Relaxed structures from a DFT study of interstitial C at the C core of the Frank partial of vacancy type in SiC (P63mc)

They can include metastable forms and reference structures, such as a clean host or a free molecule. Learned potentials proposed many of the starting structures, and made any amorphous part.

The defect in the dipole's cell (C361Si360, charge +2), relaxed in r2SCAN:
721
Lattice="15.9459 -19.0004 0.0069 16.0182 19.0004 0.1043 0 0 12.3107" pbc="T T T"
Si 21.261 -10.869 0.05
C 15.938 -9.073 0.032
C 14.204 -6.493 0.039
C 10.735 -3.732 0.033
C 21.254 -8.987 0.054
Si 19.474 -8.427 0.051
C 19.485 -6.542 0.067
Si 15.991 -5.932 0.059
Si 21.24 -5.861 0.072
C 16.042 -4.062 0.088
C 21.259 -3.997 0.089
Si 12.58 -3.356 0.074
Si 17.807 -3.438 0.098
C 17.887 -1.566 0.135
C 12.748 -1.529 0.135
Si 16.153 -0.939 0.137
Si 21.365 -0.914 0.143
C 8.979 2.893 0.11
C 14.292 3.406 0.136
C 19.49 3.419 0.143
Si 10.749 3.769 0.125
Si 21.247 3.985 0.14
Si 16.035 4.055 0.134
C 10.687 5.613 0.101
Si 7.111 5.764 0.068
C 21.273 5.846 0.103
C 16.008 5.927 0.112
Si 12.462 6.382 0.105
Si 17.77 6.567 0.108
C 7.125 7.662 0.064
C 12.468 8.255 0.089
C 17.767 8.459 0.089
Si 10.661 8.688 0.081
Si 15.991 9.076 0.087
C 10.664 10.565 0.064
Si 11.066 -0.89 0.171
C 11.076 0.907 0.185
C 16.133 0.926 0.167
Si 14.403 1.548 0.167
Si 19.543 1.549 0.206
C 7.383 -1.107 0.325
C 21.277 0.915 0.292
Si 9.294 1.109 0.334
C 25.26 0.46 1.348
C 8.051 -3.525 1.423
C 16.771 -16.747 1.5
C 18.608 -14.186 1.544
C 13.229 -14.039 1.513
Si 15.024 -13.485 1.529
C 9.731 -11.108 1.521
Si 13.285 -10.828 1.541
C 7.949 -8.407 1.502
Si 11.521 -8.165 1.536
C 11.532 -6.28 1.546
C 6.165 -5.718 1.49
Si 8.003 -5.37 1.478
C 2.62 -2.902 1.475
Si 4.437 -2.316 1.472
Si 24.233 -1.103 1.538
C 4.434 -0.342 1.508
Si 0.765 0.33 1.461
Si 27.182 0.53 1.488
Si 2.641 2.897 1.512
Si 20.387 -13.484 1.563
C 15.041 -11.569 1.551
C 20.396 -11.568 1.58
Si 18.601 -10.982 1.571
C 18.598 -9.088 1.584
C 13.27 -8.936 1.553
C 23.926 -8.742 1.601
Si 16.831 -8.454 1.577
Si 22.12 -8.297 1.598
C 16.849 -6.566 1.597
C 22.122 -6.432 1.608
Si 18.616 -5.934 1.608
Si 13.353 -5.844 1.58
Si 23.869 -5.707 1.6
C 18.654 -4.063 1.632
C 13.413 -3.993 1.616
C 23.849 -3.888 1.596
Si 15.2 -3.424 1.631
Si 20.405 -3.403 1.636
Si 9.859 -3.072 1.574
Si 25.501 -2.975 1.593
C 29.11 -2.934 1.574
C 30.883 -0.305 1.558
C 6.307 2.374 1.566
C 27.361 2.519 1.573
Si 29.179 3.026 1.592
Si 8.022 3.339 1.65
Si 23.875 3.795 1.578
C 8.019 5.231 1.62
C 23.93 5.641 1.591
C 13.367 5.838 1.648
Si 25.751 5.995 1.607
Si 9.775 6.108 1.637
Si 15.126 6.535 1.647
Si 20.413 6.5 1.641
C 9.796 7.985 1.621
Si 7.981 8.386 1.605
C 15.122 8.42 1.629
C 20.415 8.383 1.623
Si 23.993 8.703 1.61
Si 13.33 8.943 1.625
Si 18.653 9.066 1.627
C 13.32 10.841 1.607
C 18.638 10.965 1.615
Si 11.512 11.301 1.601
Si 22.195 11.375 1.61
Si 16.855 11.628 1.609
C 11.498 13.214 1.591
C 16.838 13.553 1.595
Si 13.217 14.088 1.586
Si 18.63 14.163 1.593
Si 14.966 16.755 1.569
C 15.296 -1.559 1.674
C 20.499 -1.543 1.675
C 10.045 -1.216 1.707
Si 13.577 -0.927 1.69
Si 18.743 -0.938 1.679
C 7.538 -0.801 1.724
C 13.565 0.917 1.708
C 18.7 0.926 1.734
Si 11.832 1.504 1.747
Si 16.966 1.56 1.706
C 11.67 3.315 1.675
C 16.894 3.436 1.676
C 22.09 3.357 1.683
Si 13.412 3.99 1.671
Si 18.642 4.052 1.678
C 18.638 5.928 1.651
C 8.885 -0.095 1.824
Si 22.169 1.512 1.87
Si 6.098 0.48 1.995
Si 7.223 -2.618 2.827
Si 24.479 1.272 2.834
C 14.032 -16.692 3.024
Si 15.857 -16.091 3.042
C 8.857 -6.009 3.035
Si 5.319 -4.969 3.022
C 5.365 -2.985 2.989
C 1.651 -0.323 3.011
Si 3.443 0.315 3.029
C 15.906 -14.168 3.067
Si 17.699 -13.542 3.085
Si 12.378 -13.302 3.055
C 17.714 -11.627 3.105
C 12.384 -11.39 3.076
Si 15.938 -10.966 3.095
Si 21.258 -10.867 3.129
Si 10.639 -10.585 3.063
C 15.937 -9.072 3.11
C 21.253 -8.986 3.132
C 10.609 -8.696 3.071
Si 14.182 -8.371 3.099
Si 19.473 -8.426 3.128
Si 24.8 -8.035 3.141
Si 8.859 -7.895 3.05
C 14.204 -6.493 3.119
C 19.485 -6.542 3.145
C 24.803 -6.167 3.138
Si 15.99 -5.932 3.137
Si 21.241 -5.861 3.15
Si 10.679 -5.603 3.088
Si 26.523 -5.266 3.136
C 10.728 -3.732 3.123
Si 22.997 -3.314 3.134
C 26.496 -3.338 3.13
Si 28.156 -2.334 3.108
C 23.162 -1.419 3.108
C 28.055 -0.271 3.052
Si 29.945 0.356 3.094
C 3.552 2.26 3.056
Si 5.342 3.022 3.102
C 24.695 3.09 3.097
Si 26.539 3.321 3.12
C 5.354 4.934 3.107
C 26.598 5.243 3.143
Si 7.107 5.774 3.15
Si 23.072 6.32 3.141
C 7.123 7.668 3.143
C 23.075 8.194 3.149
C 10.664 10.565 3.142
C 15.973 10.979 3.15
Si 14.173 11.551 3.144
Si 19.538 11.576 3.148
C 14.145 13.492 3.128
C 19.532 13.506 3.131
Si 15.922 14.184 3.129
C 15.892 16.114 3.114
Si 17.703 16.747 3.115
C 16.041 -4.061 3.167
C 21.259 -3.997 3.167
Si 12.57 -3.353 3.158
Si 17.806 -3.438 3.176
C 17.884 -1.565 3.213
C 12.712 -1.524 3.228
Si 16.148 -0.938 3.216
Si 21.367 -0.914 3.22
C 16.126 0.927 3.241
Si 14.392 1.547 3.244
C 8.962 2.848 3.19
C 14.291 3.405 3.211
C 19.492 3.419 3.22
Si 10.724 3.746 3.207
Si 21.248 3.985 3.218
Si 16.034 4.055 3.21
C 10.68 5.601 3.18
C 21.273 5.846 3.182
C 16.007 5.927 3.189
Si 12.456 6.376 3.183
Si 17.769 6.566 3.187
C 12.466 8.252 3.166
C 17.766 8.458 3.169
Si 10.66 8.687 3.159
Si 21.318 8.94 3.16
Si 15.99 9.075 3.166
C 21.301 10.831 3.153
Si 11.009 -0.893 3.264
C 11.016 0.899 3.292
Si 19.545 1.55 3.282
C 21.28 0.915 3.369
Si 9.188 0.989 3.383
Si 6.08 0.44 4.415
C 25.26 0.46 4.427
Si 7.982 -5.256 4.533
C 8.015 -3.332 4.452
C 2.62 -2.899 4.543
Si 4.438 -2.289 4.537
C 16.759 -16.747 4.584
C 18.601 -14.181 4.626
C 13.228 -14.039 4.592
Si 15.023 -13.485 4.608
C 15.04 -11.569 4.629
C 9.73 -11.106 4.599
Si 13.285 -10.827 4.619
C 13.27 -8.935 4.632
C 7.944 -8.406 4.585
Si 11.521 -8.161 4.616
C 11.532 -6.277 4.628
C 6.173 -5.682 4.564
Si 24.233 -1.104 4.616
C 4.348 -0.334 4.559
C 30.867 -0.307 4.645
Si 0.737 0.33 4.556
Si 27.182 0.53 4.568
C 6.272 2.402 4.638
Si 2.626 2.901 4.598
Si 20.379 -13.472 4.655
C 20.392 -11.56 4.664
Si 18.598 -10.979 4.651
C 18.597 -9.086 4.662
C 23.925 -8.741 4.68
Si 16.83 -8.453 4.655
Si 22.119 -8.296 4.676
C 16.85 -6.566 4.674
C 22.121 -6.432 4.686
Si 18.616 -5.934 4.686
Si 13.352 -5.842 4.659
Si 23.869 -5.707 4.678
C 18.655 -4.063 4.709
C 13.411 -3.991 4.695
C 23.849 -3.888 4.674
Si 15.197 -3.422 4.709
Si 20.405 -3.403 4.713
Si 9.835 -3.033 4.657
Si 25.502 -2.975 4.671
C 29.106 -2.935 4.654
C 27.361 2.518 4.652
Si 29.179 3.026 4.671
Si 8.013 3.327 4.711
C 11.672 3.313 4.747
Si 23.875 3.795 4.656
Si 13.41 3.988 4.745
C 8.017 5.227 4.695
C 23.93 5.642 4.669
C 13.367 5.837 4.724
C 18.638 5.928 4.728
Si 25.751 5.996 4.685
Si 9.772 6.105 4.712
Si 15.125 6.535 4.724
Si 20.413 6.501 4.719
C 9.795 7.984 4.699
Si 7.981 8.387 4.683
C 15.121 8.42 4.707
C 20.414 8.384 4.702
Si 23.991 8.706 4.691
Si 13.329 8.942 4.702
Si 18.654 9.072 4.703
C 13.319 10.84 4.685
C 18.641 10.974 4.689
Si 11.511 11.3 4.679
Si 22.204 11.398 4.685
Si 16.856 11.63 4.685
C 11.496 13.214 4.669
C 16.841 13.554 4.669
Si 13.215 14.087 4.664
Si 18.635 14.171 4.667
Si 14.959 16.753 4.651
C 15.29 -1.557 4.751
C 20.501 -1.543 4.751
C 9.952 -1.195 4.822
Si 13.567 -0.922 4.765
Si 18.745 -0.938 4.754
C 13.56 0.921 4.783
C 18.701 0.926 4.808
Si 11.819 1.499 4.813
Si 16.968 1.561 4.779
C 16.896 3.436 4.751
C 22.091 3.357 4.761
Si 18.643 4.053 4.754
Si 22.17 1.512 4.948
C 8.738 -0.091 5.006
C 7.271 -0.558 5.468
Si 7.169 -2.499 5.923
Si 24.478 1.273 5.912
C 14.029 -16.691 6.106
Si 15.853 -16.091 6.125
C 15.904 -14.168 6.147
Si 12.377 -13.3 6.133
Si 10.636 -10.578 6.141
C 10.603 -8.684 6.147
Si 8.851 -7.864 6.118
C 8.84 -5.957 6.093
Si 5.314 -4.951 6.095
C 5.345 -2.991 6.061
C 1.666 -0.318 6.094
C 28.053 -0.272 6.134
Si 3.473 0.327 6.094
C 3.549 2.262 6.135
Si 17.696 -13.541 6.166
C 17.712 -11.626 6.185
C 12.382 -11.387 6.154
Si 15.937 -10.965 6.174
Si 21.259 -10.864 6.209
C 15.937 -9.072 6.188
C 21.253 -8.984 6.211
Si 14.182 -8.37 6.177
Si 19.473 -8.425 6.206
Si 24.8 -8.035 6.219
C 14.205 -6.493 6.195
C 19.485 -6.541 6.223
C 24.803 -6.166 6.217
Si 15.991 -5.932 6.214
Si 21.241 -5.861 6.227
Si 10.672 -5.585 6.162
Si 26.523 -5.266 6.214
C 16.042 -4.062 6.242
C 21.26 -3.997 6.244
C 10.719 -3.715 6.198
Si 12.564 -3.346 6.233
Si 22.997 -3.314 6.212
C 26.496 -3.338 6.209
Si 28.155 -2.334 6.188
C 23.162 -1.419 6.186
Si 29.942 0.356 6.179
Si 5.348 2.99 6.164
C 24.695 3.09 6.175
Si 26.539 3.321 6.199
C 5.355 4.922 6.189
C 26.598 5.243 6.221
Si 7.105 5.769 6.224
Si 23.071 6.321 6.219
C 7.122 7.667 6.221
C 23.073 8.195 6.227
C 12.467 8.253 6.244
C 17.766 8.461 6.244
Si 10.66 8.687 6.235
Si 21.319 8.947 6.236
Si 15.991 9.077 6.242
C 10.664 10.565 6.22
C 21.304 10.842 6.226
C 15.974 10.981 6.226
Si 14.174 11.552 6.221
Si 19.538 11.582 6.224
C 14.147 13.493 6.205
C 19.532 13.508 6.207
Si 15.926 14.186 6.205
C 15.897 16.116 6.191
Si 17.711 16.752 6.191
Si 17.807 -3.438 6.252
C 17.889 -1.566 6.287
C 12.701 -1.517 6.302
Si 10.993 -0.88 6.335
Si 16.154 -0.937 6.286
Si 21.367 -0.914 6.297
C 16.135 0.928 6.312
Si 14.405 1.55 6.308
C 8.975 2.864 6.257
C 14.295 3.408 6.285
C 19.491 3.419 6.298
Si 10.734 3.752 6.276
Si 21.248 3.985 6.295
Si 16.036 4.057 6.285
C 10.683 5.605 6.255
C 21.273 5.846 6.259
C 16.009 5.929 6.266
Si 12.458 6.378 6.259
Si 17.77 6.569 6.263
C 11.035 0.91 6.376
C 21.279 0.915 6.447
Si 19.545 1.55 6.359
Si 9.221 1.025 6.451
Si 6.281 0.296 7.39
C 8.002 -3.306 7.538
C 25.259 0.461 7.506
C 6.17 -5.675 7.639
Si 7.974 -5.23 7.607
C 2.629 -2.898 7.622
Si 4.45 -2.302 7.599
C 4.463 -0.341 7.57
Si 0.762 0.33 7.635
Si 27.181 0.53 7.647
C 16.765 -16.746 7.665
C 18.604 -14.184 7.706
C 13.227 -14.038 7.67
Si 15.022 -13.484 7.687
Si 20.382 -13.476 7.727
C 15.039 -11.568 7.708
C 20.393 -11.563 7.743
C 9.729 -11.104 7.676
Si 18.599 -10.98 7.729
Si 13.283 -10.825 7.697
C 18.598 -9.087 7.74
C 13.268 -8.933 7.709
Si 16.831 -8.453 7.732
C 7.945 -8.394 7.656
Si 11.519 -8.157 7.69
C 11.529 -6.272 7.7
Si 13.351 -5.841 7.733
Si 9.827 -3.024 7.735
Si 25.501 -2.975 7.75
C 29.11 -2.934 7.732
Si 24.232 -1.103 7.694
C 30.881 -0.305 7.728
C 6.323 2.328 7.663
C 27.36 2.519 7.73
Si 2.634 2.898 7.672
Si 23.875 3.795 7.733
C 23.93 5.641 7.746
C 11.498 13.215 7.746
C 16.843 13.556 7.746
Si 13.217 14.088 7.741
Si 18.638 14.172 7.743
Si 14.967 16.755 7.729
C 23.926 -8.741 7.758
Si 22.12 -8.296 7.754
C 16.85 -6.566 7.751
C 22.122 -6.432 7.764
Si 18.617 -5.934 7.763
Si 23.869 -5.706 7.756
C 18.655 -4.063 7.786
C 13.411 -3.991 7.767
C 23.849 -3.888 7.753
Si 15.2 -3.423 7.783
Si 20.405 -3.403 7.79
C 15.303 -1.559 7.82
C 20.501 -1.544 7.829
Si 13.588 -0.92 7.825
Si 18.746 -0.938 7.831
C 13.594 0.923 7.85
Si 29.178 3.027 7.751
Si 8.029 3.329 7.769
C 11.685 3.324 7.819
C 16.895 3.437 7.828
C 22.09 3.357 7.839
Si 13.42 3.995 7.819
Si 18.643 4.053 7.832
C 8.021 5.227 7.769
C 13.372 5.842 7.801
C 18.639 5.928 7.805
Si 25.75 5.997 7.762
Si 9.776 6.107 7.786
Si 15.128 6.538 7.801
Si 20.413 6.503 7.795
C 9.796 7.985 7.776
Si 7.981 8.386 7.76
C 15.123 8.422 7.784
C 20.415 8.386 7.776
Si 23.992 8.712 7.764
Si 13.33 8.944 7.779
Si 18.654 9.073 7.779
C 13.32 10.842 7.762
C 18.642 10.975 7.765
Si 11.512 11.301 7.756
Si 22.204 11.406 7.761
Si 16.858 11.632 7.762
C 9.963 -1.187 7.911
C 18.702 0.926 7.886
Si 11.87 1.514 7.867
Si 16.969 1.561 7.855
Si 22.168 1.512 8.026
C 8.771 -0.102 8.125
C 7.317 -0.548 8.676
Si 7.178 -2.517 9.04
Si 24.477 1.273 8.99
C 5.353 -3 9.142
Si 3.569 0.321 9.149
C 14.033 -16.69 9.184
Si 15.859 -16.091 9.203
C 15.905 -14.168 9.225
Si 17.699 -13.543 9.243
Si 12.376 -13.3 9.211
C 12.382 -11.386 9.231
Si 10.636 -10.579 9.217
C 10.603 -8.685 9.223
Si 8.852 -7.869 9.191
C 8.843 -5.963 9.162
Si 10.675 -5.588 9.236
Si 5.316 -4.96 9.173
C 1.73 -0.319 9.165
C 28.057 -0.27 9.211
C 3.58 2.252 9.203
Si 5.372 2.968 9.201
C 17.713 -11.628 9.262
Si 15.938 -10.965 9.251
Si 21.26 -10.868 9.286
C 15.938 -9.072 9.265
C 21.254 -8.986 9.289
Si 14.183 -8.371 9.253
Si 19.474 -8.426 9.284
Si 24.8 -8.035 9.297
C 14.205 -6.493 9.27
C 19.486 -6.542 9.301
C 24.803 -6.166 9.294
Si 15.992 -5.932 9.291
Si 21.241 -5.86 9.305
Si 26.524 -5.266 9.292
C 16.043 -4.062 9.319
C 21.259 -3.997 9.322
C 10.721 -3.716 9.273
Si 12.573 -3.35 9.307
Si 17.808 -3.438 9.33
Si 22.997 -3.314 9.29
C 26.497 -3.337 9.287
Si 28.158 -2.333 9.265
C 23.161 -1.418 9.264
Si 29.951 0.357 9.257
C 8.998 2.885 9.329
C 24.694 3.09 9.252
Si 26.538 3.322 9.276
C 5.37 4.903 9.25
C 26.597 5.244 9.298
C 10.69 5.613 9.331
Si 7.111 5.767 9.296
C 21.273 5.846 9.336
C 16.009 5.928 9.344
Si 23.071 6.321 9.294
Si 12.464 6.383 9.336
Si 17.77 6.568 9.34
C 7.124 7.665 9.297
C 23.074 8.195 9.3
C 12.469 8.256 9.322
C 17.766 8.459 9.32
Si 10.661 8.688 9.312
Si 21.319 8.945 9.31
Si 15.991 9.077 9.319
C 10.664 10.565 9.297
C 21.304 10.839 9.3
C 15.974 10.981 9.303
Si 14.175 11.554 9.298
Si 19.538 11.578 9.301
C 14.15 13.495 9.282
C 19.532 13.506 9.287
Si 15.928 14.188 9.282
C 15.908 16.12 9.269
Si 17.729 16.752 9.268
C 17.89 -1.566 9.364
C 12.748 -1.526 9.365
Si 11.068 -0.876 9.377
Si 16.157 -0.938 9.363
Si 21.365 -0.914 9.375
C 11.121 0.915 9.419
C 16.138 0.927 9.393
Si 14.411 1.55 9.389
Si 19.543 1.549 9.438
C 14.294 3.408 9.365
C 19.49 3.419 9.376
Si 10.755 3.767 9.35
Si 21.247 3.985 9.372
Si 16.037 4.056 9.364
C 21.277 0.915 9.525
Si 9.342 1.084 9.471
Si 6.346 0.418 10.44
C 8.009 -3.346 10.638
C 25.259 0.461 10.583
C 16.779 -16.747 10.737
C 13.228 -14.038 10.747
C 7.946 -8.405 10.729
C 6.169 -5.693 10.719
Si 7.987 -5.279 10.686
C 2.641 -2.894 10.704
Si 4.474 -2.325 10.684
C 4.567 -0.342 10.683
Si 0.79 0.33 10.705
Si 27.181 0.531 10.723
C 6.34 2.361 10.736
Si 2.651 2.892 10.746
C 18.611 -14.191 10.779
Si 15.023 -13.484 10.764
Si 20.393 -13.495 10.801
C 15.039 -11.568 10.785
C 20.398 -11.575 10.817
C 9.729 -11.106 10.753
Si 18.602 -10.985 10.805
Si 13.284 -10.827 10.774
C 18.6 -9.09 10.817
C 13.27 -8.935 10.785
C 23.926 -8.742 10.835
Si 16.832 -8.454 10.81
Si 22.12 -8.296 10.831
Si 11.521 -8.162 10.766
C 16.85 -6.567 10.829
C 22.122 -6.432 10.842
C 11.533 -6.278 10.775
Si 18.616 -5.934 10.841
Si 13.354 -5.844 10.809
Si 23.869 -5.706 10.833
C 13.416 -3.993 10.843
C 23.849 -3.888 10.83
Si 9.845 -3.04 10.815
Si 25.501 -2.975 10.827
C 29.114 -2.932 10.809
Si 24.232 -1.103 10.772
C 30.897 -0.303 10.798
C 27.361 2.519 10.807
Si 29.179 3.027 10.827
Si 8.045 3.343 10.846
Si 23.874 3.795 10.811
C 8.026 5.231 10.846
C 23.93 5.642 10.823
Si 25.75 5.996 10.839
Si 7.982 8.385 10.837
Si 23.992 8.705 10.84
C 13.321 10.843 10.84
C 18.638 10.966 10.839
Si 11.512 11.302 10.834
Si 22.203 11.389 10.837
Si 16.856 11.63 10.839
C 11.499 13.215 10.824
C 16.842 13.557 10.823
Si 13.219 14.089 10.819
Si 18.637 14.167 10.821
Si 14.972 16.757 10.805
C 18.654 -4.063 10.865
Si 15.203 -3.424 10.861
Si 20.405 -3.403 10.868
C 15.309 -1.56 10.9
C 20.5 -1.543 10.908
C 10.067 -1.193 10.94
Si 13.596 -0.923 10.908
Si 18.744 -0.938 10.911
C 13.596 0.92 10.938
Si 16.966 1.56 10.938
C 11.681 3.323 10.904
C 16.894 3.436 10.908
C 22.089 3.357 10.916
Si 13.421 3.995 10.901
Si 18.642 4.052 10.91
C 13.372 5.842 10.88
C 18.638 5.928 10.883
Si 9.78 6.111 10.865
Si 15.129 6.537 10.879
Si 20.413 6.5 10.872
C 9.797 7.986 10.853
C 15.123 8.422 10.862
C 20.415 8.383 10.852
Si 13.331 8.945 10.857
Si 18.652 9.067 10.855
C 8.996 -0.104 10.961
C 18.7 0.926 10.966
Si 11.875 1.515 10.952
Si 22.168 1.512 11.104
C 7.737 -0.25 11.585
Si 24.477 1.273 12.067
C 8.856 -6.003 12.239
C 5.29 -3.094 12.237
Si 7.135 -2.892 12.218
C 1.736 -0.318 12.237
C 14.035 -16.69 12.257
Si 15.861 -16.091 12.274
C 15.907 -14.168 12.299
Si 17.701 -13.544 12.317
Si 12.377 -13.301 12.288
C 17.714 -11.629 12.337
C 12.384 -11.389 12.308
Si 15.939 -10.966 12.328
Si 10.639 -10.585 12.295
C 10.609 -8.695 12.3
Si 14.183 -8.371 12.331
Si 8.859 -7.893 12.266
Si 10.68 -5.604 12.312
Si 5.275 -5.033 12.26
Si 28.158 -2.333 12.341
C 23.161 -1.418 12.342
C 28.058 -0.27 12.285
Si 3.585 0.328 12.25
Si 29.952 0.357 12.326
C 3.586 2.252 12.283
Si 5.382 2.943 12.311
C 24.694 3.09 12.33
C 5.375 4.891 12.334
C 15.908 16.12 12.346
Si 17.729 16.754 12.345
Si 24.8 -8.035 12.374
C 24.803 -6.167 12.371
Si 26.524 -5.266 12.369
Si 22.997 -3.314 12.368
C 26.497 -3.338 12.363
Si 26.539 3.321 12.353
C 26.598 5.243 12.376
Si 23.072 6.319 12.373
C 23.075 8.194 12.379
Si 21.318 8.938 12.388
C 21.299 10.83 12.378
C 15.975 10.98 12.381
Si 14.175 11.553 12.376
Si 19.524 11.558 12.38
C 14.15 13.495 12.361
C 19.503 13.472 12.366
Si 15.929 14.188 12.361
